DFT results

Within HSE, a neutral O interstitial in KSO4 (P-1) (24-atom cell) (remark: doubtful: it relaxed to a cell whose proportions differ from the given one's by over 8%) is found to have a calculated widest band gap in the vicinity of the Fermi level of 6.870 eV and a calculated HOMO-LUMO gap of 6.870 eV.

Within WC, neutral sulfur on the selenium site (S_{Se}) (site 1 of 2) in a sheet of Hf3S3Se2Te (simulation box of 27 atoms) is found to have a calculated widest band gap in the vicinity of the Fermi level of 0.232 eV and a calculated HOMO-LUMO gap of 0.232 eV.